First-principles data

DFT (PBEsol) predicts that Al3Se3S (R-3m) has an E_form of -0.77 eV atom⁻¹.
DFT-LDA predicts that Ti4FeRh (P4/mmm) (remark: doubtful: it includes the strain energy of another functional's geometry) has an E_form of -0.46 eV atom⁻¹.